Relaxed structures from a DFT study of an α-In2Se3-type monolayer of Ga2S3; at +2% biaxial strain

They can include metastable forms, forms that only their symmetry keeps from distorting, and reference structures, such as a clean host or a free molecule. Many lattices were held, and may come from another functional.

A free-standing sheet (2 Ga and 3 S atoms), relaxed in r2SCAN+rVV10:
5
Lattice="3.1738 -1.8324 0 3.1738 1.8324 0 0 0 20" pbc="T T F"
S 2.49 -1.204 7.006
Ga 1.395 0.64 8.034
S 2.358 0.349 10
Ga 4.798 -0.796 11.966
S 3.769 1.011 12.994

A free-standing sheet (2 Ga and 3 S atoms), relaxed in r2SCAN:
5
Lattice="3.187 -1.84 0 3.187 1.84 0 0 0 20" pbc="T T F"
S 2.528 -1.176 6.997
Ga 1.428 0.679 8.018
S 2.347 0.362 10
Ga 4.8 -0.84 11.982
S 3.769 0.975 13.003

A free-standing sheet (2 Ga and 3 S atoms), relaxed in r2SCAN while held at one point of the path of reversal:
5
Lattice="3.187 -1.84 0 3.187 1.84 0 0 0 20" pbc="T T F"
S 2.513 -1.198 7.007
Ga 1.413 0.654 8.028
S 2.352 0.36 10.005
Ga 4.814 -0.815 11.983
S 3.781 0.998 13.004

A free-standing sheet (2 Ga and 3 S atoms), relaxed in PBEsol:
5
Lattice="3.1683 -1.8292 0 3.1683 1.8292 0 0 0 20" pbc="T T F"
S 2.453 -1.237 7.023
Ga 1.358 0.603 8.062
S 2.395 0.325 10
Ga 4.804 -0.745 11.938
S 3.776 1.055 12.977

A free-standing sheet (2 Ga and 3 S atoms), relaxed in LDA:
5
Lattice="3.14 -1.8129 0 3.14 1.8129 0 0 0 20" pbc="T T F"
S 2.414 -1.246 7.05
Ga 1.33 0.575 8.083
S 2.386 0.315 10
Ga 4.773 -0.714 11.917
S 3.751 1.071 12.95
